DFT results

Ti2CuAl3 [Cm] ((010)-plane biaxial strain: -1.5%) was studied in DFT-PBE, where its volume per atom equals 15.1 Å³ per atom.